First-principles data

- orthorhombic Zr<sub>2</sub>N<sub>2</sub>O (Immm), at a (100) biaxial strain of +3%, indices referred to the ordered structure's axes: HSE06 calculated widest gap near the Fermi level 2.962 eV, calculated gap between filled and empty levels 2.962 eV